crystal, space group, case, method, remark, result
LiNbOsPb, F-43m, lattice fixed to that of LiNbOsSn, DFT-r2SCAN, without LO-TO splitting, top zone-centre optical mode 396 cm⁻¹
germanium(IV) oxide, I41/amd, -, DFT-HSE06, -, frequency of the lowest Γ-point optical mode (negative values denote imaginary frequencies) 203.6 cm⁻¹
CrMo3Ru2, R-3m, +1.2% biaxial strain parallel to (11-20), r²SCAN+SOC, -, atomic volume 14.8 Å^3/atom
ZrGa2Ge, I4/mmm, -, PET-OMAD-S (machine-learned potential), -, C44 43.30 GPa; polycrystalline Poisson's ratio ν (Hill average) 0.261; polycrystalline P-wave velocity 4.934 km s⁻¹; v_t (polycrystal) 2.806 km s⁻¹; Debye temperature (elastic) 361.5 K
Sr2MgAu, Amm2, -, DFT-PBEsol, -, frequency of the lowest Γ-point optical mode (negative values denote imaginary frequencies) 56.07 cm⁻¹; total EPC strength λ 0.251; electron mean free path at 300 K 9.202 nm
Sc3As2Se, Immm, -, OFR2, -, atomic volume 20.0 Å^3/atom
LaPdSb, F-43m, -, DFT-PBEsol, -, direction-averaged hole mass m_h (harmonic mean) 0.186 m_0; G_H 37.06 GPa; Young's modulus (Voigt–Reuss–Hill average) 97.48 GPa; C11 153.7 GPa; C12 55.00 GPa
SiSn, P3m1, +1.2% biaxial strain in the (10-10) plane, DFT-HSE06, -, computed band gap E_g 0.00 eV